{"formula": "Ga2InS3Sc6", "sg": "C2/m, no. 12", "xc": "LDA", "remark": "doubtful: it includes the strain energy of another functional's geometry", "mixing enthalpy with respect to R-3m Sc2InS and R-3m Sc2GaS [meV atom⁻¹]": 19.88}